Within r²SCAN, an In atom (neighbours O at 1.99, 2.03, 2.07 and 2.14 Å; nearest metal Ga at 2.89 Å) in a-InGaZnO4 (low density, 4.75 g/cc) (pristine, quenched model 7) (remark: not checked against measurements; a learned potential made the glass) is found to have an In 1s BE shift (initial state only) vs. mean In BE of the defect-free film of 0.39 eV.